Computed values

β-Si3N4(0001) with 6.0 NH2 and 6.0 NH per nm², band of the wag of NH2 bonded to Hf and Si (the lower in wavenumber of 2 such; one mode per cell) at the reacting site after the step N-HfCl3* + NH3 → N-HfCl2(NH2)* + HCl (earlier: HfCl4 binds at N-H and loses Cl as HCl), 1.5 nm² cell
functional: r2SCAN+rVV10
remark: the product may have lower forms
fraction of the band's vibrational character from the assigned motion: 69 %

(101)-oriented alpha-cristobalite SiO₂ with 4.9 Q3 Si-OH surface sites per nm², band of the antisymmetric deformation of CH3 bonded to O (mixed with the antisymmetric deformation of CH3 bonded to C; 2 modes per cell) at the reacting site after the step O-H* + Hf(MeCp)2Me(OMe) → O-Hf(MeCp)2(OMe)* + CH4, 1.6 nm² surface cell
functional: r2SCAN+rVV10
remark: the product may have lower forms
fraction of the band's vibrational character from the assigned motion: 62 %

hydroxyl-terminated monoclinic HfO₂(-111) with 2.3 terminal and 2.3 bridged OH per nm², band of the skeletal bend at C bonded to two C and N (mixed with the skeletal bend at CH bonded to two C; skeletal bend at Hf bonded to N and six O; the 3rd highest in wavenumber of 4 such; one mode per cell) at the reacting site after the step OH* + aniline → NHPh* + H2O, 1.3 nm² surface cell
functional: r2SCAN+rVV10
remark: the product may have lower forms
fraction of the band's vibrational character from the assigned motion: 41 %

H-terminated Si(110) (apart from the reaction site), band of the wag of AsH2 bonded to Si (one mode per cell) at the reacting site after the step AsH3(g) → AsH2* + H* (at two bonded surface atoms (bare Si and bare Si)), 1.3 nm² surface cell
functional: r2SCAN+rVV10
remark: the product may have lower forms
fraction of the band's vibrational character from the assigned motion: 78 %

hydroxylated α-Al2O3(0001), with 15.3 bridging OH per nm², band of the bend of CH bonded to two C and Hf (mixed with the C-C stretch of CH bonded to two C and Hf; the highest in wavenumber of 8 such; one mode per cell) at the reacting site after the step O-H* + Hf(MeCp)2Me(OMe) → O-Hf(MeCp)2(OMe)* + CH4, 1.4 nm² cell
functional: r2SCAN+rVV10
remark: the product may have lower forms
fraction of the band's vibrational character from the assigned motion: 44 %